Calculations on tetragonal Ti3GeO8 (space group No. 121) with HSE06 yield a ΔHf of -2.69 eV/atom.